First-principles data

Compound; Space group; Case; Theory; Remark; Result
TiN(100) (clean surface); -; "reaction ZrCl4 → ZrCl3* + Cl* at a full inhibitor layer of butanethiol (bound by BuSH → C4H9S* + ½ H2; 5.6 per nm²), 1.78 nm² supercell"; r2SCAN+rVV10; "not checked against measurements; other bonds change too; the inhibitors move aside, over an unknown barrier; the reference layer relaxed to a lower form; the top may be a constrained point on the way into the layer"; "TS energy relative to separated reactants 2.55 eV; shift of the transition-state energy by the inhibitor, inhibited less uninhibited surface, each at its best site 4.92 eV"
ytterbium-doped ZrO2, monoclinic P21/c polymorph, 18.8% cation-site substitution, 4.69% of O sites vacant as compensation; -; relaxed lattice parameters and positions (zero stress), one Zr26Yb6O61 SQS, no configurational averaging; r²SCAN; "not checked against measurements; the monoclinic phase is strongly distorted"; "shortest pseudocubic lattice parameter 5.207 Å; median of the three pseudocubic lattice parameters 5.210 Å; length of the longest pseudocubic cell edge 5.346 Å"
gaseous Zn(SH)2; -; name: bis(sulfanyl)zinc; binary-encounter-Bethe (BEB) theory on Hartree-Fock orbitals with an ωB97M-V threshold; not checked against measurements; "maximum of the total ionization cross section σ_ion(E) for electron collisions 10.8 Å²; electron ionization (EI) cross-section peak energy 64 eV"
CuAu-I ordered InGaAs2; P-4m2; vacancy of As next to a vacancy of Ga, an ordered alloy, in its lowest form at each charge; HSE; not checked against measurements; "defect relaxation volume for q = 0 2.6 Å^3; strain derivative of the formation energy in charge state 0 under tensile biaxial strain in the (001) plane -35 meV/%; minimum strain derivative of the defect formation energy over orientations, uniaxial tension along [100] of the tetragonal cell, charge state 0 -33 meV/%; max. dE_f/dε over orientations (uniaxial stress ∥ [100], tetragonal cell, tensile ε > 0, q = 0) -1 meV/%"
Tl-doped Si (Fd-3m, 7.7×10²⁰ cm⁻³, 1.56 at.% substitutional Tl); -; periodic neutral impurities, r2SCAN lattice of the undoped host, spin-orbit coupling neglected; HSE06 on r2SCAN geometries; this method missed its lab check; calculated shift in bandgap energy from the undoped to the doped crystal (host-like band edges) -0.222 eV
C; Fd-3m; Er on C's site; r²SCAN; -; "number of unpaired electrons outside 4f shells in charge state +2 1; number of unpaired electrons outside 4f shells in charge state +1 0.0; number of unpaired electrons outside 4f shells in charge state 0 1; number of unpaired electrons outside 4f shells in charge state -1 0.0"
aqueous GeH2(OH)-TeGeH3 + H3PO4 reaction (Ge–Te cleavage, GeTe cluster model); -; direct reaction in 1 M etchant without forming an adduct, 3 extra explicit solvent waters; PBE0-D3(BJ)/SMD//B3LYP-D4; "this method missed its lab check; the change with temperature is unreliable; the vibrations don't confirm a saddle"; "base-10 logarithm of the per-bond Eyring rate in s⁻¹ at 80 °C and an etchant concentration of 1 mol L⁻¹ 0.5; base-10 logarithm of the per-bond Eyring rate in s⁻¹ at 160 °C and an etchant concentration of 1 mol L⁻¹ 0.7"
polar orthorhombic (Pca21) ZrO2 with Y on 6.25% of the cation sites and compensating vacancies on 1.56% of the O sites; -; (111) film at -2% biaxial strain, one quasi-random Zr30Y2O63 cell, uniform polarization reversal with the polar and spacer layers swapping roles; GGA-PBEsol; not checked against measurements; "switching barrier E_b 31.1 meV per formula unit; reaction energy of polarization switching, E_final − E_initial, without dopant rearrangement 20.0 meV per formula unit; P_s = ΔP/2 along the c axis 52.5 μC cm⁻²"
RhSi; #62; Si_Rh-V_Rh pair; RPBE + transition-state theory with r2SCAN vibrations; "the same calculation in r2SCAN missed its lab check on diffusion in compounds; a lower path may exist"; log10(D_defect,b / cm² s⁻¹) at 300 °C -21.7
hydroxylated (101) surface of α-cristobalite SiO2, 4.9 OH nm⁻², all single silanols; -; reaction O-H* + BCl3 → O-BCl2* + HCl (first ligand exchange), 1.63 nm² surface cell; HSE06-D3(BJ)//r2SCAN+rVV10; "r2SCAN+rVV10 missed its lab check on barriers; a lower path may exist; other bonds change too"; "transition state energy with respect to the isolated reactants -0.35 eV; reverse barrier from the adsorbed products 0.76 eV"
gaseous Ta(OEt)4; -; name: tetraethoxotantalum; ωB97M-V//ωB97X-D3(BJ); not checked against measurements; "vertical ionization potential 6.24 eV; first adiabatic ionization energy 4.31 eV; vertical electron affinity EA_v 0.12 eV; EA (adiabatic) 0.78 eV; anion VDE 1.22 eV"
bixbyite In2O3; #206; Y at the In position, charge +1, spin 1/2, on the In site with 6 O at a mean 2.19 Å, about C2 symmetry, nucleus: In with 6 O at 2.12 to 2.26 Å, 2.26 Å from the atom with the most spin, mean of 2 alike; DD-PBE0 on HSE06 geometries; the isotropic part lacks core polarization; "¹¹⁵In isotropic hyperfine constant -50.3 MHz; anisotropic ¹¹⁵In hyperfine interaction constant b (A∥ = a + 2b) -1.20 MHz"
wurtzite Al0.67Sc0.33N with P on 2.08% of the anion sites; -; stress-free, one quasi-random Al32Sc16PN47 cell; r2SCAN+rVV10; -; "mean Born effective charge of aluminum at right angles to the c axis 2.64 e; mean Z*_zz of Al (z ∥ c) 2.74 e; mean Born effective charge of scandium at right angles to the c axis 3.01 e; mean Z*_zz of Sc (z ∥ c) 3.34 e; mean Born effective charge of nitrogen at right angles to the c axis -2.79 e; mean Z*_zz of N (z ∥ c) -2.94 e"
Si-Si dimer bond cleavage by aqueous HF2⁻ at SiF-Si in the H-terminated nine-atom Si(100) cage cluster model of silicon; -; microsolvated by 3 extra waters, 1 mol/L etchant, associative route; ωB97M-V/SMD//B3LYP-D4; this method missed its lab check; "E_elec(RC) rel. to isolated reactants -23.0 kJ/mol; E_el(TS1, Si-F formation) − E_el(separated reactants) -16.5 kJ/mol; electronic energy of formation of the first intermediate (adduct) from the isolated reactants -34.0 kJ/mol; ΔE‡_elec (separated reactants → TS2, Si–Si bond rupture) -24.1 kJ/mol; INT2 electronic energy relative to infinitely separated reactants (bond broken, new substituent on the central atom) -21.8 kJ/mol; electronic energy of the third transition state relative to the separated reactants (Si-O forms and 2 H transfers) 8.5 kJ/mol"
bare amorphous InGaZnO4; -; "etch step *GaF2 + HF(g) → *GaF2-F + H (on 1 O) (HF splitting its H-F bond; once the site has reacted with 2 HF), 1.16 nm² cell"; rev-vdW-DF2//r2SCAN+rVV10; "not checked against measurements; a surface atom is also pulled from its site; one patch of a glass that a learned potential made; other bonds change too; the product isn't quite the equation's"; reaction energy with the separated reactants as the zero of energy -0.51 eV
4H-SiC; -; S at the C position, at the h site of C, total magnetic moment 0 μ_B for q = +2 and 1 μ_B for q = +1; r²SCAN; this method missed its lab check; "(2+/1+) defect level above the top of the valence band 2.09 eV; (2+/1+) defect level below the bottom of the conduction band 0.51 eV"
clean (001) surface of monoclinic WO3; -; ordered monolayer of the amine C10H6F17N (R-NH2 → RNH2*, R = 1H,1H,2H,2H-perfluorodecyl), packing density 3.69 molecules/nm², 2 per supercell; BEEF-vdW on rev-vdW-DF2 geometries; not checked against measurements; SAM formation energy per molecule vs the unfunctionalized surface and gas-phase precursor (negative if exothermic) -1.97 eV
wurtzite GaN; #186; Zr at the Ga position; HSE; -; "nearest-neighbour Zr–N distance, charge state +1 2.04 Å; Zr dopant offset from the lattice site at q = +1 0.04 Å"
gas-phase reaction SnMe(NMe2)3 + HF → SnMeF(NMe2)2 + HNMe2; -; -; transition-state theory on ωB97M-V//PBE0-D3(BJ); "not checked against measurements; the reactants first form a complex; the barrier from the reactants' complex may be much higher; at the collision or kT/h limit"; base-10 logarithm of the per-molecule reaction rate in s⁻¹ at 400 °C and p(co-reactant) = 100 Pa 6.9
organosilicate glass (SiCOH) with two methyl groups to three Si (modelled as Si27C18O45H54); -; one H2O molecule, at one cell's bottleneck, centred 2.37 Å from the nearest atom of the undisturbed glass, closest contact H to H 2.08 Å; transition-state theory on r2SCAN+rVV10; "not checked against measurements; the glass is a bond-switching model; may hold only below about 10^5 Pa; a lower path may be missing; uncertain by an order of magnitude or more; a real film may be far more permeable"; log_10 of the 25 °C dilute-gas permeability through that cell, expressed in mol s⁻¹ m⁻¹ Pa⁻¹ -11.0
a free-standing (001) film of 10 cation layers cut from rutile (P42/mnm) TiO2; -; 2×2 cell, with 2 NH3 taken up on each face per 84 Å² cell; r2SCAN+rVV10; not checked against measurements; "bulk-referenced out-of-plane strain between cation planes 1 and 2 (labeled from the surface, two-face average) -32.0 %; bulk-referenced out-of-plane strain between cation planes 2 and 3 (labeled from the surface, two-face average) 27.2 %; bulk-referenced out-of-plane strain between cation planes 3 and 4 (labeled from the surface, two-face average) -19.2 %; bulk-referenced out-of-plane strain between cation planes 4 and 5 (labeled from the surface, two-face average) 18.4 %; bulk-referenced out-of-plane strain between cation planes 5 and 6 (labeled from the surface, two-face average) -16.2 %"
SrCdGe; Pnma; r2SCAN structure, axes b < a < c; LAK + Boltzmann transport with a constant mean free path; "not checked against measurements; its Fermi surface is small, so slight doping could change this greatly"; "transverse orbital magnetoresistance Δρ/ρ at Bλ = 100 T nm (averaged over three axes) 7.8 %; transverse orbital magnetoresistance Δρ/ρ at Bλ = 1000 T nm (averaged over three axes) 230 %; longitudinal orbital MR (three-axis average, field × mean free path = 100 T nm) 2.0 %; longitudinal orbital MR (three-axis average, field × mean free path = 1000 T nm) 13 %"
Si0.5Ge0.5(100)-(2×1), with one H on each dimer atom; -; etch step (*Ge)2(*SiH)GeF + HF(g) + H2O(g) → (*Ge)2GeF2 + *SiH2 + H2O(g) (HF breaking the Ge-Si dimer bond, with H2O as the proton's relay), 1.22 nm² cell; transition-state theory on r2SCAN+rVV10; "this method missed its lab check on barriers; one random arrangement of the alloy"; "log10 k_ads→TS (s⁻¹) at 25 °C, adsorbed state as reactant -11.7; log10 k_ads→TS (s⁻¹) at 250 °C, adsorbed state as reactant -1.7; log10 k_ads→TS (s⁻¹) at 600 °C, adsorbed state as reactant 3.7"
vacant O site near the junction of HfO2 with the (001) surface of Si; -; 5.3 Å inside amorphous HfO2 from interface 1 between HfO2 and the upper (001) surface of Si, 3-fold Hf-coordinated site; HSE; "one site in one model; one charge is only metastable; the glass itself may hold the carrier; this method missed its lab check"; "(+1/0) charge transition level above the Si VBM 1.66 eV; trap depth below the Si conduction band, +1/0 transition -0.54 eV; (+1/0) charge transition level above the a-HfO2 VBM 4.02 eV; separation between the amorphous HfO2 conduction-band edge and the +1/0 trap level, E_C − E_t 1.54 eV"